- ordered Cd<sub>0.25</sub>Hg<sub>0.25</sub>Zn<sub>0.5</sub>Se (Pm): DFT (PBEsol) calculated VBM–CBM gap 0.3 eV
- Ga<sub>4</sub>B<sub>3</sub>As<sub>7</sub> (R3m), -2% biaxial strain in the (0001) plane: evGW0@r2SCAN calculated VBM–CBM gap 0.9 eV
- Ge3Cl2Br4 (P-3m1), +3.6% biaxial strain in the (0001) plane, other dimensions held: DFT-LDA calculated VBM–CBM gap 2.0 eV
- VRh (P4/mmm), +2% uniaxial strain along [100]: HISS calculated VBM–CBM gap 0.0 eV
- C<sub>6</sub>Br<sub>6</sub> (P2<sub>1</sub>/c), on the lattice of C6Cl6: HSE06+D3(BJ) (remark: doubtful: the cell isn't fully relaxed) calculated VBM–CBM gap 3.5 eV
- RuIrO<sub>4</sub> (Cmmm), +1% uniaxial strain along [010]: optB88-vdW calculated VBM–CBM gap 0.0 eV
- Hf<sub>3</sub>Ru<sub>4</sub>Al (R-3m): DFT (PBEsol) calculated VBM–CBM gap 0.0 eV
- geikielite (magnesium titanate) (R-3): DFT-LDA calculated VBM–CBM gap 3.6 eV [experiment: band gap 3.7 eV (geikielite)]